DFT results

r2SCAN+rVV10 gives KLi5Se3 in Amm2 a D_calc of 3.00 g/cm³ and a cohesive energy of the solid of 3.20 eV/atom. r²SCAN gives ReOsB4 in Pmma a net spin moment of 0.00 Bohr magnetons per atom.